DFT results

| crystal | symmetry | functional | remark | harmonic mean of the directional hole effective masses [m₀] |
|---|---|---|---|---|
| TiHfC2 | R3m | DFT-PBE | doubtful | 0.841 |